Simulation summary

[r²SCAN] Be3ZnSTe3 (space group #160): elastic stiffness coefficient c33 = 129.9 GPa, elastic stiffness coefficient c44 = 36.28 GPa, Poisson's ratio ν_H in the Hill approximation = 0.236, polycrystalline longitudinal sound velocity = 4.914 km s⁻¹, v_t (polycrystal) = 2.888 km s⁻¹, Debye temperature from elastic constants = 341.1 K
[r²SCAN] VAu (space group #123): elastic stiffness coefficient c33 = 242.7 GPa, elastic stiffness coefficient c44 = 106.9 GPa, Poisson's ratio ν_H in the Hill approximation = 0.365, polycrystalline longitudinal sound velocity = 4.459 km s⁻¹, v_t (polycrystal) = 2.058 km s⁻¹, Debye temperature from elastic constants = 278.5 K
[GGA-PBEsol] SiC (space group #156): elastic stiffness coefficient c33 = 527.4 GPa, elastic stiffness coefficient c44 = 119.8 GPa, Poisson's ratio ν_H in the Hill approximation = 0.188, polycrystalline longitudinal sound velocity = 11.75 km s⁻¹, v_t (polycrystal) = 7.282 km s⁻¹, Debye temperature from elastic constants = 1086 K [expt.: SiC (3C, F-43m): Debye temperature 1200 K (quoted as acoustic-phonon Debye temperature, approximate); SiC (phase not stated): longitudinal speed of sound 12 km/s (ceramic, 298 K, hot-pressed), transverse speed of sound 7485 m/s (ceramic); SiC (α, P63mc): Poisson's ratio 0.19 (ceramic)]
[GGA-PBEsol] tetragonal LaVO4: elastic stiffness coefficient c33 = 297.1 GPa, elastic stiffness coefficient c44 = 34.35 GPa, Poisson's ratio ν_H in the Hill approximation = 0.364, polycrystalline longitudinal sound velocity = 5.879 km s⁻¹, v_t (polycrystal) = 2.720 km s⁻¹, Debye temperature from elastic constants = 370.5 K
[rev-vdW-DF2] HfZr2S2Se4 (space group #156): elastic stiffness coefficient c33 = 39.89 GPa, elastic stiffness coefficient c44 = 11.76 GPa, Poisson's ratio ν_H in the Hill approximation = 0.215
[GGA-PBEsol] Sc2Ir3PdSi4 (space group P-4m2), on the lattice of La2Ir3PdSi4: elastic stiffness coefficient c33 = 179.4 GPa, elastic stiffness coefficient c44 = 31.07 GPa, Poisson's ratio ν_H in the Hill approximation = 0.382, polycrystalline longitudinal sound velocity = 4.157 km s⁻¹, v_t (polycrystal) = 1.815 km s⁻¹, Debye temperature from elastic constants = 235.2 K
[vdW-DF2] PtZr3S6Se2 (space group #166): elastic stiffness coefficient c33 = 74.50 GPa, elastic stiffness coefficient c44 = 18.61 GPa, Poisson's ratio ν_H in the Hill approximation = 0.264, polycrystalline longitudinal sound velocity = 3.900 km s⁻¹, v_t (polycrystal) = 2.208 km s⁻¹, Debye temperature from elastic constants = 249.2 K
[HSE06+D3] CdS (space group #166): elastic stiffness coefficient c33 = 23.70 GPa, elastic stiffness coefficient c44 = 2.37 GPa, Poisson's ratio ν_H in the Hill approximation = 0.365 [expt.: CdS (hexagonal, P63mc): Poisson's ratio 0.38 (293 K, polycrystal average from single-crystal data)]
[GGA-PBEsol] RbAlPH (space group P63mc): elastic stiffness coefficient c33 = 56.98 GPa, elastic stiffness coefficient c44 = 25.57 GPa, Poisson's ratio ν_H in the Hill approximation = 0.237, polycrystalline longitudinal sound velocity = 5.189 km s⁻¹, v_t (polycrystal) = 3.048 km s⁻¹, Debye temperature from elastic constants = 362.6 K
[GGA-PBEsol] Pt8Cu (space group #139): elastic stiffness coefficient c33 = 355.2 GPa, elastic stiffness coefficient c44 = 106.8 GPa, Poisson's ratio ν_H in the Hill approximation = 0.359, polycrystalline longitudinal sound velocity = 4.371 km s⁻¹, v_t (polycrystal) = 2.047 km s⁻¹, Debye temperature from elastic constants = 280.4 K
[GGA-PBEsol] Li4SnS4 (space group I-42m): elastic stiffness coefficient c33 = 18.43 GPa, elastic stiffness coefficient c44 = 10.70 GPa, Poisson's ratio ν_H in the Hill approximation = 0.285, polycrystalline longitudinal sound velocity = 3.904 km s⁻¹, v_t (polycrystal) = 2.141 km s⁻¹, Debye temperature from elastic constants = 257.6 K
[HSE] YIr3Si2 (space group #191): elastic stiffness coefficient c33 = 488.8 GPa, elastic stiffness coefficient c44 = 118.0 GPa, Poisson's ratio ν_H in the Hill approximation = 0.250, polycrystalline longitudinal sound velocity = 5.741 km s⁻¹, v_t (polycrystal) = 3.316 km s⁻¹, Debye temperature from elastic constants = 435.0 K
[r²SCAN] Sc4PtNi2Ga (space group #166): elastic stiffness coefficient c33 = 187.2 GPa, elastic stiffness coefficient c44 = 41.95 GPa, Poisson's ratio ν_H in the Hill approximation = 0.323, polycrystalline longitudinal sound velocity = 5.083 km s⁻¹, v_t (polycrystal) = 2.602 km s⁻¹, Debye temperature from elastic constants = 337.7 K
[GGA-PBEsol] W2TiSiC4 (space group #156): elastic stiffness coefficient c33 = 346.0 GPa, elastic stiffness coefficient c44 = 46.63 GPa, Poisson's ratio ν_H in the Hill approximation = 0.373, polycrystalline longitudinal sound velocity = 5.953 km s⁻¹, v_t (polycrystal) = 2.676 km s⁻¹, Debye temperature from elastic constants = 391.8 K
[GGA-PBEsol] Ca4PSe2Cl (space group #139): elastic stiffness coefficient c33 = 82.59 GPa, elastic stiffness coefficient c44 = 24.78 GPa, Poisson's ratio ν_H in the Hill approximation = 0.227, polycrystalline longitudinal sound velocity = 5.276 km s⁻¹, v_t (polycrystal) = 3.135 km s⁻¹, Debye temperature from elastic constants = 354.4 K
[r²SCAN] LaAsO4 (space group #141), on the lattice of LaVO4: elastic stiffness coefficient c33 = 273.1 GPa, elastic stiffness coefficient c44 = 40.30 GPa, Poisson's ratio ν_H in the Hill approximation = 0.346, polycrystalline longitudinal sound velocity = 5.603 km s⁻¹, v_t (polycrystal) = 2.716 km s⁻¹, Debye temperature from elastic constants = 366.9 K
[HSE] Ta2W5 (space group #166): elastic stiffness coefficient c33 = 406.8 GPa, elastic stiffness coefficient c44 = 137.5 GPa, Poisson's ratio ν_H in the Hill approximation = 0.309, polycrystalline longitudinal sound velocity = 4.967 km s⁻¹, v_t (polycrystal) = 2.611 km s⁻¹, Debye temperature from elastic constants = 342.5 K
[GGA-PBEsol] Nb8Ag (space group #139): elastic stiffness coefficient c33 = 260.9 GPa, elastic stiffness coefficient c44 = 48.01 GPa, Poisson's ratio ν_H in the Hill approximation = 0.387, polycrystalline longitudinal sound velocity = 5.148 km s⁻¹, v_t (polycrystal) = 2.213 km s⁻¹, Debye temperature from elastic constants = 286.8 K
[HSE] Hg2SiTe4 (space group #121): elastic stiffness coefficient c33 = 35.06 GPa, elastic stiffness coefficient c44 = 20.32 GPa, Poisson's ratio ν_H in the Hill approximation = 0.268, polycrystalline longitudinal sound velocity = 2.591 km s⁻¹, v_t (polycrystal) = 1.458 km s⁻¹, Debye temperature from elastic constants = 148.2 K
[GGA-PBEsol] CdMg5Te6 (space group #156): elastic stiffness coefficient c33 = 59.35 GPa, elastic stiffness coefficient c44 = 10.44 GPa, Poisson's ratio ν_H in the Hill approximation = 0.354, polycrystalline longitudinal sound velocity = 3.598 km s⁻¹, v_t (polycrystal) = 1.710 km s⁻¹, Debye temperature from elastic constants = 177.6 K
[GGA-PBEsol] ZnPbO3 (space group #155): elastic stiffness coefficient c33 = 187.0 GPa, elastic stiffness coefficient c44 = 37.94 GPa, Poisson's ratio ν_H in the Hill approximation = 0.362, polycrystalline longitudinal sound velocity = 4.861 km s⁻¹, v_t (polycrystal) = 2.257 km s⁻¹, Debye temperature from elastic constants = 327.6 K
[r²SCAN] Sc3PtCu2 (space group #123): elastic stiffness coefficient c33 = 161.8 GPa, elastic stiffness coefficient c44 = 50.48 GPa, Poisson's ratio ν_H in the Hill approximation = 0.309, polycrystalline longitudinal sound velocity = 4.877 km s⁻¹, v_t (polycrystal) = 2.563 km s⁻¹, Debye temperature from elastic constants = 330.4 K
[r²SCAN] Rh2Ga2Sn (space group #164) (remark: doubtful): elastic stiffness coefficient c33 = 259.7 GPa
[GGA-PBEsol] Mo5RuGe2 (space group #115): elastic stiffness coefficient c33 = 452.1 GPa, elastic stiffness coefficient c44 = 86.39 GPa, Poisson's ratio ν_H in the Hill approximation = 0.323, polycrystalline longitudinal sound velocity = 6.208 km s⁻¹, v_t (polycrystal) = 3.174 km s⁻¹, Debye temperature from elastic constants = 433.0 K
[GGA-PBEsol] Sc4RuPd2Zn (space group #166): elastic stiffness coefficient c33 = 187.7 GPa, elastic stiffness coefficient c44 = 48.19 GPa, Poisson's ratio ν_H in the Hill approximation = 0.321, polycrystalline longitudinal sound velocity = 5.188 km s⁻¹, v_t (polycrystal) = 2.667 km s⁻¹, Debye temperature from elastic constants = 344.7 K
[GGA-PBEsol] AgCd2AlS4 (space group #121): elastic stiffness coefficient c33 = 79.12 GPa, elastic stiffness coefficient c44 = 26.46 GPa, Poisson's ratio ν_H in the Hill approximation = 0.369, polycrystalline longitudinal sound velocity = 4.556 km s⁻¹, v_t (polycrystal) = 2.073 km s⁻¹, Debye temperature from elastic constants = 245.8 K
[LDA] CIN (space group #160): elastic stiffness coefficient c33 = 184.7 GPa, elastic stiffness coefficient c44 = 3.43 GPa, Poisson's ratio ν_H in the Hill approximation = 0.260
[GGA-PBEsol] PdAuAl2 (space group #164) (remark: doubtful: two programs disagree under PBEsol): elastic stiffness coefficient c33 = 220.5 GPa
[GGA-PBEsol] Ca2HfO4 (space group #139), at 15 GPa: elastic stiffness coefficient c33 = 356.5 GPa, elastic stiffness coefficient c44 = 56.06 GPa, Poisson's ratio ν_H in the Hill approximation = 0.314, polycrystalline longitudinal sound velocity = 7.234 km s⁻¹, v_t (polycrystal) = 3.771 km s⁻¹, Debye temperature from elastic constants = 536.8 K
[GGA-PBEsol] MoPd3Si2 (space group P4/mmm): elastic stiffness coefficient c33 = 246.6 GPa, elastic stiffness coefficient c44 = 54.32 GPa, Poisson's ratio ν_H in the Hill approximation = 0.401, polycrystalline longitudinal sound velocity = 5.360 km s⁻¹, v_t (polycrystal) = 2.183 km s⁻¹, Debye temperature from elastic constants = 305.5 K
[HSE] Pt5PbGe (space group #123): elastic stiffness coefficient c33 = 274.8 GPa, elastic stiffness coefficient c44 = 65.44 GPa, Poisson's ratio ν_H in the Hill approximation = 0.348, polycrystalline longitudinal sound velocity = 4.026 km s⁻¹, v_t (polycrystal) = 1.942 km s⁻¹, Debye temperature from elastic constants = 254.2 K
[r²SCAN] InAlO3 (space group R3c): elastic stiffness coefficient c33 = 266.5 GPa, elastic stiffness coefficient c44 = 100.1 GPa, Poisson's ratio ν_H in the Hill approximation = 0.259, polycrystalline longitudinal sound velocity = 7.370 km s⁻¹, v_t (polycrystal) = 4.204 km s⁻¹, Debye temperature from elastic constants = 641.8 K